Simulation summary

Crystal; Space group; System; Functional; E_strained − E_unstrained [meV atom⁻¹]; Average in-plane normal stress (+ tensile, − compressive) [GPa]
MgHfSi2O7; No. 5; -2.4% isotropic strain within the (010) plane; PET-MAD-S 1.6 (machine-learned potential); 10.53; -6.188
Sc2TaVO8; No. 82; (001)-plane biaxial strain: +3%, cell clamped out of plane; DFT (PBEsol); 25.00; 11.53